DFT results

the sublimation 1/2 In2(C5H10N)2(Me)4(s) → InC7H16N(g) (C5H10N has SMILES [NH-]C1CCCC1) (molecular crystal, space group P21, hypothetical packing copied from the Al analogue) was studied in rev-vdW-DF2 (remark: this method missed its lab check on differences between like compounds; the real compound may be bridged, and far less volatile; this functional's sublimation energies depend on the pseudopotentials), where its electronic sublimation energy (no vibrational corrections) equals 163.1 kJ/mol and its enthalpy change on sublimation at 298 K equals 156.7 kJ/mol.

Within r²SCAN-D4//rev-vdW-DF2, the sublimation 1/2 Hf2(thd)2(OiPr)6(s) → HfC20H40O5(g) (molecular crystal, space group P-1, 1 formula unit per primitive cell, an ordered model of a disordered crystal) (remark: the same calculation in rev-vdW-DF2 missed its lab check on differences between like compounds) is found to have an electronic sublimation energy (no vibrational corrections) of 187.1 kJ/mol and an enthalpy change on sublimation at 298 K of 183.4 kJ/mol.

Within r²SCAN-D4//rev-vdW-DF2, the sublimation 1/2 Fe2(ptac)4(OEt)2(s) → FeC18F6H25O5(g) (molecular solid crystallizing in P-1, primitive cell containing 1 formula unit) (remark: the same calculation in rev-vdW-DF2 missed its lab check on differences between like compounds) is found to have an electronic sublimation energy (no vibrational corrections) of 162.0 kJ/mol and a sublimation enthalpy at 298 K, estimated as the static lattice energy magnitude minus 2RT of 157.1 kJ/mol.

the solid-to-gas transition of CdI2 (13-formula-unit primitive cell of the layered P3m1 crystal) was studied in rev-vdW-DF2 (remark: this method missed its lab check on differences between like compounds; this functional's sublimation energies depend on the pseudopotentials), where its electronic sublimation energy (no vibrational corrections) equals 137.7 kJ/mol and its sublimation enthalpy at 298 K, estimated as the static lattice energy magnitude minus 2RT equals 132.7 kJ/mol.

Within r²SCAN+rVV10//rev-vdW-DF2, solid La(C13H28N3)3 (C13H28N3 has SMILES CC(C)N=C([N-]C(C)C)N(C(C)C)C(C)C) (molecular crystal, space group P21/c, 4 formula units per primitive cell, hypothetical packing copied from the Ce analogue) (remark: the same calculation in rev-vdW-DF2 missed its lab check on differences between like compounds) is found to have an electronic sublimation energy (no vibrational corrections) of 191.7 kJ/mol and a sublimation enthalpy at 298 K, estimated as the static lattice energy magnitude minus 2RT of 186.7 kJ/mol.

Within r²SCAN-D4//rev-vdW-DF2, solid La(thd)3(bipy) (P-1 molecular solid, 2 f.u. in each primitive cell, hypothetical packing borrowed from the analogous dysprosium compound) (remark: the same calculation in rev-vdW-DF2 missed its lab check on differences between like compounds) is found to have an electronic sublimation energy (no vibrational corrections) of 192.0 kJ/mol, an enthalpy change on sublimation at 298 K of 187.6 kJ/mol and a D4 term of the sublimation energy excluding zero-point and thermal effects of 140.8 kJ/mol.

solid Fe(C13H15N2)2 (C13H15N2 has SMILES CC(C)(C)[N-]c1cccc2cccnc12) (4 formula units per primitive cell of the C2/c molecular crystal) was studied in rev-vdW-DF2 (remark: this method missed its lab check on differences between like compounds; this functional's sublimation energies depend on the pseudopotentials), where its electronic sublimation energy (no vibrational corrections) equals 164.6 kJ/mol, its sublimation enthalpy at 298 K, estimated as the static lattice energy magnitude minus 2RT equals 159.6 kJ/mol, its energy required to separate the crystal into isolated molecules frozen at their crystal geometry equals 173.4 kJ/mol and its molecular relaxation energy (gas-phase minimum minus isolated molecule at its crystal geometry) equals -8.8 kJ/mol.

solid C12H36ClN2SbSi4 (SMILES C[Si](C)(C)[N]([Sb]([Cl])[N]([Si](C)(C)C)[Si](C)(C)C)[Si](C)(C)C) (molecular crystal, space group P21/c, 4 formula units per primitive cell) was studied in PBE0-D4//rev-vdW-DF2 (remark: the same calculation in rev-vdW-DF2 missed its lab check on differences between like compounds), where its electronic sublimation energy (no vibrational corrections) equals 109.3 kJ/mol, its sublimation enthalpy at 298 K, estimated as the static lattice energy magnitude minus 2RT equals 104.4 kJ/mol and its D4 term of the sublimation energy excluding zero-point and thermal effects equals 132.3 kJ/mol.

Within rev-vdW-DF2, solid Ti(hmds)2(NMe2)Cl (P21/c molecular solid, 8 f.u. in each primitive cell, hypothetical packing borrowed from the analogous zirconium compound) (remark: this method missed its lab check on differences between like compounds; this functional's sublimation energies depend on the pseudopotentials) is found to have an electronic sublimation energy (no vibrational corrections) of 132.1 kJ/mol, a sublimation enthalpy at 298 K, estimated as the static lattice energy magnitude minus 2RT of 127.2 kJ/mol, an energy required to separate the crystal into isolated molecules frozen at their crystal geometry of 136.4 kJ/mol and a molecular relaxation energy (gas-phase minimum minus isolated molecule at its crystal geometry) of -4.3 kJ/mol.

Within r²SCAN+rVV10//rev-vdW-DF2, solid Re(Et)O3 (molecular crystal, space group P21/c, 4 formula units per primitive cell) (remark: the same calculation in rev-vdW-DF2 missed its lab check on differences between like compounds) is found to have an electronic sublimation energy (no vibrational corrections) of 81.3 kJ/mol and an enthalpy change on sublimation at 298 K of 77.0 kJ/mol.

Within rev-vdW-DF2, the sublimation Zn2(C9H20N3)2(hmds)2(s) → Zn2(C9H20N3)2(hmds)2(g) (C9H20N3 has SMILES CCN(CC)C(=[N-])N(CC)CC) (2 formula units per primitive cell of the P-1 molecular crystal) (remark: this method missed its lab check on differences between like compounds; this functional's sublimation energies depend on the pseudopotentials) is found to have an electronic sublimation energy (no vibrational corrections) of 180.7 kJ/mol, a sublimation enthalpy at 298 K, estimated as the static lattice energy magnitude minus 2RT of 175.7 kJ/mol, an energy required to separate the crystal into isolated molecules frozen at their crystal geometry of 192.5 kJ/mol and a molecular relaxation energy (gas-phase minimum minus isolated molecule at its crystal geometry) of -11.9 kJ/mol.

Within PBE0-D4//rev-vdW-DF2, solid Fe(C5H7O3)3 (C5H7O3 has SMILES COC(=O)C=C(C)[O-]) (molecular crystal, space group P-1, 2 formula units per primitive cell, hypothetical packing copied from the Al analogue) (remark: the same calculation in rev-vdW-DF2 missed its lab check on differences between like compounds) is found to have an electronic sublimation energy (no vibrational corrections) of 130.6 kJ/mol, an enthalpy change on sublimation at 298 K of 126.0 kJ/mol and a D4 term of the sublimation energy excluding zero-point and thermal effects of 125.1 kJ/mol.

solid Cu(C14H20O2)2 (C14H20O2 has SMILES CC(C)(C)C1=CC=C(C(C)(C)C)C(=O)C1=O) (2 formula units per primitive cell of the P21/c molecular crystal) was studied in rev-vdW-DF2 (remark: this method missed its lab check on differences between like compounds; this functional's sublimation energies depend on the pseudopotentials), where its electronic sublimation energy (no vibrational corrections) equals 168.2 kJ/mol, its sublimation enthalpy at 298 K, estimated as the static lattice energy magnitude minus 2RT equals 163.2 kJ/mol, its energy required to separate the crystal into isolated molecules frozen at their crystal geometry equals 171.5 kJ/mol and its molecular relaxation energy (gas-phase minimum minus isolated molecule at its crystal geometry) equals -3.4 kJ/mol.